First-principles data

CuAu-ordered AlInAs2, (110) face
functional: r2SCAN+rVV10
surface energy per unit area: 1.06 J m⁻²

Ti3Nb2 (space group I4/mmm), (001) surface
functional: r2SCAN+rVV10
surface energy per unit area: 1.95 J m⁻²

SbTeSe3 (space group P21/m), (10-2) face
functional: r2SCAN+rVV10
remark: perhaps lowered by a distortion
surface energy per unit area: 0.18 J m⁻²

BaLi2Te2 (space group P-3m1), (01-12) face
functional: r²SCAN
surface energy per unit area: 0.31 J m⁻²

NiNb2Si2 (space group C2/m), (311) face, spin polarization neglected
functional: r²SCAN
surface energy per unit area: 2.49 J m⁻²

PbAgEr (space group P-62m), (30-31) face
functional: r²SCAN
surface energy per unit area: 1.03 J m⁻²

V5SiC2 (space group Immm), (013) face
functional: r²SCAN
surface energy per unit area: 2.71 J m⁻²

YRhGa (space group Pnma), (101) surface
functional: r²SCAN
surface energy per unit area: 1.32 J m⁻²